crystal; case; functional; remark; ¹⁷O quadrupolar coupling constant C_Q [MHz]
a-InGaZnO4 model prepared by cooling at 3 K/ps; O atom (bonded to 1 In, 2 Ga and 1 Zn at 1.86 to 2.56 Å), undefected host, quenched structure no. 3; LAK on r²SCAN geometries; "such values missed their lab check; a learned potential made the glass"; -3.02